Crystal	Space group	Functional	Remark	Energy of mixing from As2S2Te and As2S2Se in the I41md structure [meV/atom]
As4S4TeSe	#44	r²SCAN+D3(BJ)	doubtful: the cell and its end members may not have kept one structure	2.361